Simulation summary

compound  space group  case  theory  result
Ga4In4As7Sb  Amm2  -2.4% strain along the [100] axis, no transverse cell relaxation  DFT-PBEsol  energy relative to the unstrained structure 5.163 meV per atom; uniaxial stress (tension positive) -2.661 GPa
germanium monoselenide  -  freestanding sheet, -2% in-plane biaxial strain  DFT-PBEsol  energy relative to the unstrained structure 8.775 meV per atom; mean in-plane stress (σxx + σyy)/2 (negative in compression) -1.729 N/m
MoVN2  P-6m2  (0001)-plane biaxial strain: +2%  MACE-MPA-0 (machine-learned potential)  energy relative to the unstrained structure 12.48 meV per atom; half-trace of the in-plane stress tensor (compression negative) 10.01 GPa
SnHfSrBaO6  Pmmm  uniaxial strain ∥ [010]: -1.6%  r²SCAN+SOC  energy relative to the unstrained structure 2.904 meV per atom; uniaxial stress (tension positive) -4.170 GPa
IrPt2Ni5Si8  Pm  +1.2% biaxial strain in the (001) plane  PET-MAD-S 1.6 (machine-learned potential)  energy relative to the unstrained structure 3.770 meV per atom; half-trace of the in-plane stress tensor (compression negative) 3.796 GPa
AlGaN2  P3m1  uniaxial strain ∥ [0001]: -1.5%  PET-OMat-S (machine-learned potential)  energy relative to the unstrained structure 2.733 meV per atom; uniaxial stress (tension positive) -5.081 GPa
Ruddlesden-Popper distrontium titanate  -  ε_biax = +1.5% in the (100) plane, all other strains zero  DFT-PBEsol  energy relative to the unstrained structure 6.043 meV per atom; half-trace of the in-plane stress tensor (compression negative) 4.619 GPa
molybdenum(IV) telluride  -  freestanding sheet, uniaxial strain of +2.4% parallel to the shortest primitive vector  DFT-PBEsol  energy relative to the unstrained structure 4.829 meV per atom; in-plane uniaxial stress (+ tensile, − compressive) 1.870 N/m
Sb2SeTe2  -  freestanding sheet, +1.6% in-plane biaxial strain  DFT (LDA)  energy relative to the unstrained structure 3.943 meV per atom; mean in-plane stress (σxx + σyy)/2 (negative in compression) 1.313 N/m
Co7Hf4Ge6  Im-3m  (110)-plane biaxial strain: +1.2%  PET-OMat-S (machine-learned potential)  energy relative to the unstrained structure 4.363 meV per atom; half-trace of the in-plane stress tensor (compression negative) 4.020 GPa
zincblende germanium carbide  -  (001)-plane biaxial strain: -2%  GFN1-xTB (tight binding)  energy relative to the unstrained structure 9.259 meV per atom; half-trace of the in-plane stress tensor (compression negative) -6.112 GPa
NbTa3C4  Pmmm  uniaxial strain ∥ [001]: +1.5%  PET-MAD-S 1.6 (machine-learned potential)  energy relative to the unstrained structure 2.017 meV per atom; uniaxial stress (tension positive) 3.966 GPa